First-principles data

When SbTe2 (P21/c) is calculated with r2SCAN+rVV10, the density is 6.13 g/cm³, the energy above competing phases is 26 meV/atom and the cohesive energy is 2.68 eV/atom.

As measured, CuCl (F-43m) has a density of 4139 kg/m³, or 4.139 g/cm³. When gamma-CuCl is calculated with optB86b-vdW, the density is 4.26 g/cm³ and the energy above competing phases is 62 meV/atom.

When Li5Cd4SnSb3 (P-42m) is calculated with r2SCAN, the volume is 23 Å³/atom.

When RaLuAcTiO6 (F-43m) is calculated with PBE0, the electronic permittivity is 4.56, the lowest optical vibration at Γ is -172 cm⁻¹ and the highest vibration at Γ, with the longitudinal shift is 786 cm⁻¹.

We ran r2SCANh on Cu5V2O8 (P-1) and found that its energy of formation is -1.5 eV/atom.

We ran r2SCAN+rVV10 on the (10-12) surface of AcIn3 (P63/mmc) and found that its surface energy is 1.0 J/m2.

We ran HSE06 on BaMgO2 (P3_121) and found that its computed band gap is 4.7 eV.

When ordered PtHg0.2Zn0.8 (P4/mmm) is calculated with r2SCAN, the phonon-limited resistivity at 300 K along the best direction in r2SCAN is 3.37 μΩ cm, the ratio of the highest to the lowest resistivity by direction in r2SCAN is 1.40, the phonon-limited resistivity at 77 K by Ziman's formula is 0.84 μΩ cm, the rise of the phonon-limited resistivity with temperature at 300 K in r2SCAN is 0.347 % per K, the Drude lifetime of the electrons at 300 K in r2SCAN is 23.2 fs and the plasma energy in r2SCAN is 7.10 eV.

When Ti4Al7B24 (P6mm) is calculated with r2SCAN, the net moment is 0.0 μB/atom.

When CsKZn2As2 (P-3m1) is calculated with r2SCAN+rVV10, the net moment is 0.0 μB/atom.

When BaCuO2 (P3_121) is calculated with r2SCAN+U (remark: the magnetic order is undecided), the net moment is 0.2 μB/atom.

When the CaH2 (310) surface (P4_2/mnm) is calculated with r2SCAN, the surface energy is 0.5 J/m2.

We ran HSE06 on Cs4Rb2Ti2O7 (P2_1/c) and found that its computed least direct gap is 4.91 eV and its computed band gap with spin-orbit coupling is 4.91 eV.

We ran DD-r2SCANH with spin-orbit coupling on K2ZnSnSe4 (I-42m) and found that its excess of the least direct gap over the band gap by DD-r2SCANH is 0.04 eV.

When Tl4HfTiO6 (Amm2) is calculated with HSE06, the net moment is 0.0 μB/atom.

We ran r2SCAN, quasi-harmonic to first order on Ni2B (I4/mcm) and found that its mean linear thermal expansion at 300 K by r2SCAN is 10.3 10⁻⁶/K, its mean linear thermal expansion from 300 to 1000 K by r2SCAN is 11.8 10⁻⁶/K, its mean Grüneisen parameter at 300 K by r2SCAN is 2.02 and its thermal pressure coefficient at 300 K by r2SCAN is 8.20 MPa/K.